At the DFT (r2SCAN) level, HgGeF₆ [R3̄m] (with the lattice vectors of HgHfF₆) (remark: doubtful: it relaxed to a cell whose proportions differ from the given one's by over 8%) shows a lowest ω_opt(Γ) (< 0 if imaginary) of -93.33 1/cm, an average high-frequency dielectric constant of 2.211 and a direction-averaged n(0) of 1.487.
At the DFT (PBEsol) level, Zr₃FeO [Pm3̄m] (remark: not the ground state) shows a lowest ω_opt(Γ) (< 0 if imaginary) of 105.5 1/cm.
At the hybrid DFT (HSE06) level, La₆As₂SbBi₃ [C2/m] shows a lowest ω_opt(Γ) (< 0 if imaginary) of 46.81 1/cm.
At the DFT-LDA level, SbSBr [C2/m] (at 8 GPa) shows a lowest ω_opt(Γ) (< 0 if imaginary) of 58.83 1/cm.
At the PET-OMAD-S (machine-learned potential) level, ordered Hg₀.₅Zn₀.₅S [P3m1] shows a lowest ω_opt(Γ) (< 0 if imaginary) of 22.20 1/cm.
At the DFT (PBEsol) level, elpasolite Cs2NaYF6 [Fm-3m] shows a lowest ω_opt(Γ) (< 0 if imaginary) of 60.97 1/cm, an average κL at 300 K of 0.767 W m-1 K-1 and an average lattice thermal conductivity of the isotopically pure crystal at 300 K of 0.767 W m-1 K-1.
According to hybrid DFT (HSE06), ordered Mg₀.₅Cd₀.₅Se₀.₅S₀.₅ [P1] has a lowest ω_opt(Γ) (< 0 if imaginary) of 42.63 1/cm.
At the DFT (r2SCAN) level, ordered CaAuAs₀.₅P₀.₅ [P3m1] (remark: doubtful) shows a lowest ω_opt(Γ) (< 0 if imaginary) of 41.99 1/cm.